Calculated properties

crystal  symmetry  method  remark  magnetic moment per atom [Bohr magnetons per atom]  measured
Nb10C7  C2/m  r2SCAN  -  0.00  -
Tl2SiF6  P63mc  r2SCAN+rVV10  -  0.00  -
SnSi4  Cmcm  r2SCAN  -  0.00  -
Li3CaMg2C3P3  P-3m1  PBEsol  -  0.00  -
AlGeSi2Te  R-3m  r2SCAN+rVV10  -  0.00  -
Zr2Pd3Hg  P4mm  r2SCAN  -  0.00  -
K4Cu3O2(BO3)  Pnma  r2SCAN+U  -  0.00  -
Li2PbNiO4  P2/c  r2SCAN+U  -  0.00  -
BaSO4  Pnma  r2SCAN+rVV10  -  0.00  -
Zr3Zn4Al5  Pmmm  r2SCAN  -  0.00  -
Cu3Ge  P63/mmc  r2SCAN  -  0.00  -
ScAlO3 (scandium aluminate)  R3m  r2SCAN  -  0.00  -
ScMgPt2  Fm-3m  r2SCAN  -  0.00  -
Mg3TiO3N  P4/mmm  r2SCAN  -  0.00  -
Ni3ZnGe2  P6/mmm  PBEsol  -  0.00  -
RuO2F2  Cmce  HSE06+D3  -  0.00  -
Ba3MgTe2S3  P6_3/m  r2SCAN+rVV10  -  0.00  -
TcGa2Sn  Cmce  r2SCAN+rVV10  -  0.00  -
Ti5HgB8  P-6m2  r2SCAN  -  0.00  -
LiScNiGa  F-43m  r2SCAN  -  0.00  -
Hf2Zr5NbN8  Immm  r2SCAN  the magnetic order is undecided  0.01  -
CdZnGeSe4  I-4  r2SCAN  -  0.00  -
Nb5AlSn2  I4/mcm  r2SCAN+rVV10  -  0.00  -
Y3PN4  R3m  r2SCAN  -  0.00  -
rhombohedral BiFeO3  R3c  r2SCANh  -  0.00  BiFeO3 (perovskite): saturation moment per atom = 0.01 μB (in a saturating field, 5 K, weak ferromagnetism of canted antiferromagnet, epitaxial film, SQUID magnetometry)
Rh2InP  Pmmn  r2SCAN  -  0.00  -
NbVB2C  R3m  PBEsol  -  0.00  -
LiCuO  I4/mmm  r2SCAN  -  0.00  -
fcc Nd  Fm-3m  r2SCAN+rVV10  4f moments left out  0.00  -
β-lead dioxide  -  r2SCAN  -  0.00  -
Sc3Mg7N2  P-3m1  r2SCAN  the magnetic order is undecided  0.00  -
Y2TcRuBeB3  Pc  r2SCAN  -  0.00  -